Computed values

At the r²SCAN level, MnPd12Sn3 in P4/mmm shows a states at the Fermi level of 0.50 per eV per atom.